TASK gives extra O atom at an interstitial site near the amorphous HfO2/amorphous In3GaZn2O8 interface (0.5 Å into amorphous In3GaZn2O8 from interface 2, bonded to 1 Hf + 1 O + 2 Zn at charge 0 and to 2 Hf + 1 Zn at charge -2) (remark: one site in one model; the glass itself may hold the carrier; includes a wider rearrangement of the stack; the defect moves or rebonds away from this site; the same calculation in HSE06 missed its lab check) a transition level above valence band of amorphous In3GaZn2O8 (0/-2) of 0.66 eV.